{"compound": "neutral Ti–O bond hydrolysis in Ti(OH)F2–OTi(OH)3 (TiO2 cluster model) in water", "system": "model with 3 extra explicit waters, bond hydrolysis in pure water", "method": "ωB97M-V/SMD//B3LYP-D4", "remark": "this method missed its lab check; the metal has fewer neighbors than in many solids, so may react far more easily than its film; the metal may hold too few waters; ωB97M-V's barriers on metals are below measured ones; forms with a further bridge, which can be much lower, were left out", "Gibbs energy of activation at 25 °C taken as the largest increase from the reactants or any preceding minimum [kJ/mol]": 41.0, "lg(k/s⁻¹) per bond from Eyring theory in pure H2O at 25 °C": 5.6}
{"compound": "hydrolytic cleavage of the silicon–nitrogen bond of the SiCN model compound Si(CH3)(NH2)2-NHSiH3 facilitated by aqueous NH3", "system": "3 added explicit waters, c(etchant) = 1 mol/L, along the associative path", "method": "ωB97M-V/SMD//B3LYP-D4", "remark": "this method missed its lab check; ωB97M-V's Si-N barriers are far below those from measured etch rates", "Gibbs energy of activation at 25 °C taken as the largest increase from the reactants or any preceding minimum [kJ/mol]": 80.6, "log10 of the Eyring rate constant per bond (s⁻¹) at 25 °C and 1 M etchant": -1.3, "decimal logarithm of the second-order Eyring rate coefficient per bond in dm³ mol⁻¹ s⁻¹ at 25 °C and infinite dilution": -1.3}
{"compound": "the aqueous cleavage of the Si-Sb bond of Si(OH)3-SbH2 (a cluster model of antimony-doped silicon) by OH⁻", "system": "3 further explicit waters, etchant at 1 mol/L, associative path", "method": "ωB97M-V/C-PCM//B3LYP-D4", "remark": "this method missed its lab check", "Gibbs energy of activation at 25 °C taken as the largest increase from the reactants or any preceding minimum [kJ/mol]": 53.5, "log10 of the Eyring rate constant per bond (s⁻¹) at 25 °C and 1 M etchant": 3.4}
{"compound": "Si–N bond cleavage by HF2⁻ at Si(NH2)2-NH in the Si(NH2)2NH(SiH2NH)3 ring (silicon nitride cluster model) in aqueous solution", "system": "3 additional explicit waters, etchant concentration 1 mol/L, associative mechanism, alternative to the lowest-energy path located", "method": "ωB97M-V/SMD//B3LYP-D4", "remark": "this method missed its lab check; ωB97M-V's Si-N barriers are far below those from measured etch rates", "Gibbs energy of activation at 25 °C taken as the largest increase from the reactants or any preceding minimum [kJ/mol]": 65.8}
{"compound": "the aqueous cleavage of the Si-N bond of SiF3-N(SiH3)2 (a cluster model of silicon nitride) by H2O2 (keeping its O-O bond)", "system": "3 further explicit waters, etchant at 1 mol/L, an alternative to the lowest path found, associative path", "method": "ωB97M-V/SMD//B3LYP-D4", "remark": "this method missed its lab check; ωB97M-V's Si-N barriers are far below those from measured etch rates", "Gibbs energy of activation at 25 °C taken as the largest increase from the reactants or any preceding minimum [kJ/mol]": 55.0}
{"compound": "H3O⁺-assisted cleavage of the Nb–O bond by HF in water for the NbO(OH)2-ONbO(OH)2 cluster model of Nb2O5", "system": "via initial addition of the incoming ligand to the metal, 1 M etchant as a preformed complex, 3 added explicit waters", "method": "PBE0-D3(BJ)/SMD//B3LYP-D4", "remark": "this method missed its lab check; the metal has fewer neighbors than in many solids, so may react far more easily than its film; the metal may hold too few waters; ωB97M-V's barriers on metals are below measured ones; forms with a further bridge, which can be much lower, were left out", "Gibbs energy of activation at 25 °C taken as the largest increase from the reactants or any preceding minimum [kJ/mol]": 33.8, "log10 k (Eyring, per bond, k in s⁻¹, 25 °C, 1 M preassociated etchant)": 6.9}
{"compound": "hydrolytic cleavage of the germanium–silicon bond of the SiGe model compound GeH(SiH3)2-SiH3 facilitated by aqueous NH3", "system": "3 additional explicit H₂O, etchant at 1 mol L⁻¹, alternative pathway (direct, no adduct) rather than the lowest found", "method": "r²SCAN-D4/SMD//B3LYP-D4", "remark": "this method missed its lab check; ωB97M-V's barriers for Ge and SiGe are far above those from measured etch rates", "Gibbs energy of activation at 25 °C taken as the largest increase from the reactants or any preceding minimum [kJ/mol]": 167.4}
{"compound": "aqueous-phase scission of the titanium–oxygen bond in Ti(OH)2F-OTi(OH)3 (a molecular model for TiO2) by the OH⁻ ion", "system": "with 3 extra water molecules treated explicitly, 1 mol L⁻¹ etchant, via hydrolysis", "method": "ωB97M-V/SMD//B3LYP-D4", "remark": "this method missed its lab check; the metal has fewer neighbors than in many solids, so may react far more easily than its film; the metal may hold too few waters; ωB97M-V's barriers on metals are below measured ones; forms with a further bridge, which can be much lower, were left out", "Gibbs energy of activation at 25 °C taken as the largest increase from the reactants or any preceding minimum [kJ/mol]": 35.9, "log10 of the Eyring rate constant per bond (s⁻¹) at 25 °C and 1 M etchant": 6.5}
{"compound": "aqueous reaction of HF plus H3O⁺ with B(OH)2-OSi(OH)3 (a cluster representing borosilicate glass) that breaks the B-O bond", "system": "3 more H2O in the explicit shell, preassociated etchant at 1 mol/L, a further (second) alternative to the lowest route, associative", "method": "ωB97M-V/SMD//B3LYP-D4", "remark": "this method missed its lab check", "Gibbs energy of activation at 25 °C taken as the largest increase from the reactants or any preceding minimum [kJ/mol]": 46.7}
{"compound": "reaction of Zn(OH)(H2O)2-OZn(OH)(H2O)2 with H2C2O4 in water breaking the Zn-O bond (cluster model of an In, Ga, Zn or Sn oxide such as IGZO or ITO)", "system": "microsolvated by 3 extra waters, 1 mol/L etchant, metal binds the entering ligand first", "method": "ωB97M-V/C-PCM//B3LYP-D4", "remark": "this method missed its lab check; the metal has fewer neighbors than in many solids, so may react far more easily than its film; the metal may hold too few waters; ωB97M-V's barriers on metals are below measured ones; forms with a further bridge, which can be much lower, were left out", "Gibbs energy of activation at 25 °C taken as the largest increase from the reactants or any preceding minimum [kJ/mol]": 41.8, "log10 of the Eyring rate constant per bond (s⁻¹) at 25 °C and 1 M etchant": 5.5}
{"compound": "water-induced Si–Si bond scission in the SiH2(SiH3)-SiH3 cluster model of silicon in aqueous solution", "system": "6 additional explicit water molecules, pure water, direct pathway without an adduct", "method": "ωB97M-V/C-PCM//B3LYP-D4", "remark": "this method missed its lab check", "Gibbs energy of activation at 25 °C taken as the largest increase from the reactants or any preceding minimum [kJ/mol]": 137.8, "lg(k/s⁻¹) per bond from Eyring theory in pure H2O at 25 °C": -11.3}
{"compound": "Si–N scission reaction between F⁻ and a water-solvated silicon nitride cluster (Si(OH)3-NHSiH3)", "system": "2 added explicit waters, c(etchant) = 1 mol/L, along the associative path", "method": "PBE0-D3(BJ)/SMD//B3LYP-D4", "remark": "this method missed its lab check; ωB97M-V's Si-N barriers are far below those from measured etch rates", "Gibbs energy of activation at 25 °C taken as the largest increase from the reactants or any preceding minimum [kJ/mol]": 54.0, "log10 of the Eyring rate constant per bond (s⁻¹) at 25 °C and 1 M etchant": 3.3}